Computed values

| compound | symmetry | case | measured | functional | remark | result |
|---|---|---|---|---|---|---|
| Cu2GeSe3 | Cc | Se-on-Ge antisite defect | - | r²SCAN with HSE06 band edges | further charges may be stable | unpaired-spin count for q = 0 0.00; unpaired-spin count for q = -1 1; unpaired-spin count for q = -2 0.00 |
| Sr2Cu2CoO2S2(001) surface | I4/mmm | top layer half a layer of Cu, then S | - | DFT (r2SCAN) | - | sphere-integrated magnetic moment of the topmost cobalt atoms 2.36 μB |
| PaOBrCl | R3m | - | - | hybrid DFT (HSE06) | - | calculated energy band gap of an isolated layer 2.13 eV |
| potassium cadmium antimonide (KCdSb) | P4/nmm | Ba replacing K, in the growth limit that most favours this defect | - | r²SCAN+rVV10 with HSE06 band edges | further charges may be stable | midgap formation energy 0.16 eV |
| MgIr4ZnGa2 intermetallic | P4/mmm | (100)-oriented surface, top layer Ir2ZnGa, then MgIr2Ga | - | DFT (r2SCAN) | - | E_vac − E_F 4.97 eV |
| strontium magnesium germanide (SrMgGe) | Pnma | Ge vacancy defect | - | r²SCAN with HSE06 band edges | - | (+2/+1) defect level above the top of the valence band 0.10 eV; (+2/+1) defect level below the bottom of the conduction band 0.29 eV; (+1/0) defect level above the top of the valence band 0.34 eV; donor ionization energy (+1/0) 0.06 eV |
| Ag3AuSe2 | I4132 | interstitial Au | - | hybrid DFT (HSE06) | - | (+1/0) defect level above the top of the valence band 0.89 eV; donor ionization energy (+1/0) 0.00 eV |
| Cr2N | P-31m | (11-21) surface, ending in 3 Cr over 2 N | Cr2N (P-31m): work function 3.45 eV (film, 298 K, ion-plasma coating on steel, glow-discharge cleaned, contact potential difference) | DFT (r2SCAN) | - | E_vac − E_F 4.48 eV |
| NaPrTiO4 | P4/nmm | (101) surface, ending in O (out of TiO) over Ti (out of TiO) and 2 O, from the bulk band edges | - | DFT (r2SCAN) | 4f levels left out | IP 5.49 eV |
| UO2Cl2 | Pnma | - | - | r²SCAN with HSE06 band edges | only lower bounds | p-type pinning level above the valence band edge 0.83 eV |
| magnesium zirconium nitride (MgZrN2) | I4_1/amd | (001)-oriented surface, top layer N, then MgZr, from the bulk band edges | - | DFT (r2SCAN) | - | E_vac − E_CBM 3.36 eV |
| Cu2CdGeSe2S2 | Fmm2 | Ge vacancy | - | r²SCAN with HSE06 band edges | - | emission FWHM at 300 K for electron capture in charge state +2 0.29 eV |
| Na2Li(NH2)3 | P4_2/m | N self-interstitial | - | r²SCAN with HSE06 band edges | - | unpaired-spin count for q = +1 0.00; unpaired-spin count for q = 0 1; unpaired-spin count for q = -1 0.00 |
| MoSeS(0001) surface | P-3m1 | top layer S, then Mo, from the bulk band edges | - | r²SCAN+rVV10 | - | E_vac − E_CBM 4.70 eV |
| antifluorite Li2Se(331) surface | - | top layer Li, then Se, from the bulk band edges | - | hybrid DFT (HSE06) | - | E_vac − E_CBM 1.78 eV |
| Ca3(PO4)2 | R-3m | F on O's site, site 6c at 0 0 0.32, in the growth that favours it most | - | r²SCAN with HSE06 band edges | - | midgap formation energy 2.32 eV |
| 10H-ZnS(21-30) surface | - | top layer ZnS (out of Zn3S3), then half a layer of Zn4S4, Zn2S2 (out of Zn3S3) and Zn3S3 | - | DFT (r2SCAN) | - | surface energy γ 0.67 J/m2 |
| MgCdSi2As4 | I-4 | P on Si's site, site 2d at 0 0.5 0.75, in the growth that favours it most | - | r²SCAN with HSE06 band edges | further charges may be stable | E_f(q = +1, E_F = E_VBM) 0.27 eV; E_f(q = 0, E_F = E_VBM) 1.67 eV; E_f(q = -1, E_F = E_VBM) 3.01 eV; E_f(q = -2, E_F = E_VBM) 5.18 eV; E_f(q = -3, E_F = E_VBM) 7.39 eV |
| c-BN | - | defect pair of a H interstitial defect and Si replacing B | - | hybrid DFT (HSE06) | - | net spin moment at charge +2 0 μB; net spin moment at charge 0 0 μB |
| cesium uranium oxide (Cs2U2O7) | C2/m | (001)-oriented surface, top layer Cs, then O | - | DFT (r2SCAN) | - | outward relaxation of surface Cs atoms relative to the slab center -0.29 angstrom |
| Zn2SnO4 | P4122 | Zn migration by the vacancy mechanism, charge: 2, path: the easiest | - | HSE06 on a learned potential's paths | - | migration barrier E_m 0.25 eV |
| Cr2P5O16(001) surface | P2/c | top layer O, then O and P | - | DFT (r2SCAN) | - | mean of the two principal surface stresses (tension positive) 0.7 N/m |
| LaSF(001) surface | P4/nmm | top layer S, then La, from the bulk band edges | - | hybrid DFT (HSE06) | - | IP 6.99 eV |
| Y6Co2Zn intermetallic | Immm | (101)-oriented surface, top layer half a layer of Zn, then YCo | - | DFT (r2SCAN) | - | outward relaxation of surface Zn atoms relative to the slab center -0.56 angstrom |
| GeVO4(100) surface | Cmmm | top layer O, then GeVO2, from the bulk band edges | - | hybrid DFT (HSE06) | - | E_vac − E_CBM 5.08 eV |
| Co | P63/mmc | Ti migration by the vacancy mechanism, hcp, on Co's site, paired with a vacancy of Co | Co (phase not stated): activation energy of diffusion 280.5 kJ/mol, or 2.907 eV (for Ti, 1173 to 1413 K, chemical diffusion, 4-8 at% Ti) | DFT (r2SCAN) | In r2SCAN this host's supercell distorts by itself, as its close-packed layers shift by about 0.02 Å into pairs, which gains about 0.3 eV | 3D migration energy barrier E_m 0.92 eV; Arrhenius activation energy for diffusion 2.57 eV |
| Ba4P2O(112) surface | I4/mmm | top layer half a layer of Ba, then Ba | - | r²SCAN+rVV10 | - | outward relaxation of surface Ba atoms relative to the slab center -0.25 angstrom |
| CaCu5-type SrCu5(10-11) surface | - | top layer Cu, then Cu and Cu and, on the other side, top layer SrCu2, then Cu | - | DFT (r2SCAN) | - | average surface energy of the two slab faces 1.23 J/m2; directionally averaged mean tensile surface stress f 1.3 N/m |
| BaCaSn | Pnma | (001) surface, ending in Ba over Sn | - | DFT (r2SCAN) | - | mean of the two principal surface stresses (tension positive) 0.3 N/m |
| magnesium phosphide (MgP4) | P2_1/c | (001)-oriented surface, top layer half a layer of P, then Mg, from the bulk band edges | - | DFT (r2SCAN) | - | IP 4.75 eV |
| 4H-SiC | P63mc | O on C's site next to a vacancy of C | - | hybrid DFT (HSE06) | - | binding energy of the complex for O_C (q = +2) + Vac_C (q = +2) -> (O_C–Vac_C) (q = +4) (positive means attraction) -1.59 eV; binding energy of the complex for O_C (q = +2) + Vac_C (q = 0) -> (O_C–Vac_C) (q = +2) (positive means attraction) 1.27 eV; binding energy of the complex for O_C (q = +1) + Vac_C (q = 0) -> (O_C–Vac_C) (q = +1) (positive means attraction) 2.10 eV; binding energy of the complex for O_C (q = 0) + Vac_C (q = 0) -> (O_C–Vac_C) (q = 0) (positive means attraction) 2.74 eV; binding energy of the complex for O_C (q = 0) + Vac_C (q = -1) -> (O_C–Vac_C) (q = -1) (positive means attraction) 2.44 eV |
| γ-GaSe | R3m | Ga vacancy defect, Wyck. 3a, frac. coords. 0 0 0.1 | - | hybrid DFT (HSE06) | further charges may be stable | ZPL energy for hole capture by the -2 charge state 1.59 eV; relaxation energy E_rel (hole capture, initial charge -2) 0.45 eV; average phonon energy for hole capture in charge state -2 11 meV; lower-bound Huang-Rhys factor for capture of a hole by the defect with charge -2 41.9; classical barrier for nonradiative hole capture in charge state -2 0.72 eV; emission peak energy for radiative hole capture in charge state -2 1.14 eV |